First-principles data

| Compound | Space group | Case | Method | Remark | Result |
|---|---|---|---|---|---|
| wurtzite AlN | - | B–vacancy complex (B_Al–Va_N), in its lowest form at each charge | hybrid DFT (HSE06) | not checked against measurements | transition level above valence band (+1/0) 4.63 eV; pressure coefficient of the transition level's height above the valence band (+1/0) -1 meV/GPa; pressure coefficient of the transition level's depth below the conduction band (+1/0) 45 meV/GPa |
| fluorinated bixbyite In2O3(111), F areal density 3.4 × 10¹⁴ cm⁻² | - | reaction In* + 3 F* + 3 Hhfac(g) → In vacancy + In(hfac)3(g) + 3 HF(g) at a top In atom (originally bonded to 3 O and 3 F), 1.78 nm² cell | RPBE//r2SCAN+rVV10 | r2SCAN+rVV10 missed its lab check on which materials etch | overall reaction energy per atom removed 3.00 eV |
| first intermediate in the aqueous cleavage of the Ge-O bond of GeF3-OSiH3 (a cluster model of SiGe's oxide) by water | - | 3 further explicit waters, in pure water, associative path; at this point: adduct | B3LYP-D4/C-PCM | - | Ge-O distance (bond to the leaving group) 1.781 Å |
| gaseous SiMe2(CF3)⁺ | - | singlet, cation of: dimethyl(trifluoromethyl)silicon | ωB97X-D3(BJ) | - | Hirshfeld charge on the Si atom 0.71 e; Hirshfeld charge on each methyl ligand 0.14 e; Hirshfeld charge on the trifluoromethyl ligand 0.01 e |
| the gas-phase reaction Si(NMe2)3(NSi2H6) → Si(NMe2)3 + NSi2H6 | - | NSi2H6: disilylamido | a collision-limit estimate on ωB97M(2)//PBE0-D3(BJ) | not checked against measurements | log10 of an upper bound on the high-pressure rate constant in s⁻¹ (200 °C) -34.7; log10 of an upper bound on the high-pressure rate constant in s⁻¹ (300 °C) -25.0; log10 of an upper bound on the high-pressure rate constant in s⁻¹ (400 °C) -18.2 |
| unsupported 6-cation-layer slab model of the rutile (P42/mnm) TiO2 (101) surface | - | 2×1 cell, with 2 NH3 taken up on each face per 50 Å² cell | r2SCAN+rVV10 | not checked against measurements | surface energy (mean of both faces, relative to the crystal and free NH3 at 0 K) 0.54 J/m2 |
| dissociation of SiFBr3⁻ into SiFBr2⁻ and Br in the gas phase | - | - | ωB97M-V//ωB97X-D3(BJ) | not checked against measurements | dissociation energy at 0 K 1.90 eV |
| bond-breaking step that turns adsorbed TiBr3 into adsorbed TiBr2 plus bromine adatom on N/Ti-terminated TiN(100) | - | - | harmonic transition-state theory on RPBE//rev-vdW-DF2 | - | log10 of the forward rate constant in s⁻¹ (200 °C) 4.9; log10 of the forward rate constant in s⁻¹ (300 °C) 6.3; log10 of the forward rate constant in s⁻¹ (400 °C) 7.2; log10 of the backward rate constant in s⁻¹ (300 °C, per site at unit coverages) 9.0 |
| monoclinic (P21/c) ZrO2 with Sb on 12.5% of the cation sites and compensating vacancies on 3.12% of the O sites | - | stress-free, one quasi-random Zr28Sb4O62 cell | DFT (PBEsol) | not checked against measurements | mean optical permittivity 5.57 |
| Ti3SiC2 | P63/mmc, hexagonal | - | DFT (PBEsol) | not checked against measurements | squared Drude plasma energy (along a) 18.2 eV²; squared Drude plasma energy (along c) 15.7 eV² |
| the gas-phase dissociation AsCl2(SH) → AsCl2 + SH | - | - | CCSD(T)//ωB97X-D3(BJ) | not checked against measurements | bond dissociation energy at 0 K 2.47 eV |
| the reaction Hf(HI)(NH)* → Hf(NH)* + HI* on Hf/N-terminated HfN(100) | - | - | rev-vdW-DF2 | this method missed its lab check; the program warned about an electronic state; freeing the products takes more than this barrier; a reactant or product has no intact minimum; further bonds break past the saddle | activation barrier from the adsorbed reactant 0.37 eV |
| Al substituting for Co at the Σ9 (221)[1-10] symmetric tilt grain boundary in fluorite CoSi2 | - | substituting for Co on the boundary plane, one solute atom per 1.27 nm² | DFT (r2SCAN) | not checked against measurements | segregation energy from a substitutional site in bulk CoSi2 (negative if bound) -0.39 eV |
| amorphous In-Zn oxide (In:Zn = 1:1) | - | O atom (of a hydroxyl; neighbours In at 2.12 Å (which has 5 O), In at 2.16 Å (5 O), Zn at 2.46 Å (5 O); H at 1.040 Å; 1.04 Å from the defect) at interstitial H (charge +1; as a hydroxyl; nearest metals Zn at 2.4 Å, In at 2.5 Å, Zn at 2.6 Å, In at 2.7 Å and Zn at 2.7 Å) | r2SCAN ΔSCF | a learned potential made the glass; includes a lasting rearrangement of the glass; without the cell's charged background, about 0.2 eV higher per unit of positive charge | core-level O 1s binding-energy shift (relative to its element's mean in the defect-free film) 0.69 eV |
| the reaction Me-amd* → CH3NC(CH3)NCH2* + H* on Ru(10-11) | - | Me-amd: N,N'-dimethylacetamidinate | harmonic transition-state theory on rev-vdW-DF2 | this method missed its lab check on barriers | log10 of the forward rate constant in s⁻¹ (200 °C) 7.1; log10 of the forward rate constant in s⁻¹ (300 °C) 8.1; log10 of the forward rate constant in s⁻¹ (400 °C) 8.8; log10 of the backward rate constant in s⁻¹ (300 °C, per site at unit coverages) 2.9 |
| C15 CaPt2 | Fd-3m | r2SCAN structure | r2SCAN + Boltzmann transport with a constant mean free path | not checked against measurements | transverse orbital magnetoresistance Δρ/ρ (averaged over three axes, with field times mean free path at 100 T nm) 1.9 %; transverse orbital magnetoresistance Δρ/ρ (averaged over three axes, with field times mean free path at 1000 T nm) 50 %; longitudinal orbital magnetoresistance Δρ/ρ (averaged over three axes, with field times mean free path at 100 T nm) 1.3 %; longitudinal orbital magnetoresistance Δρ/ρ (averaged over three axes, with field times mean free path at 1000 T nm) 26 % |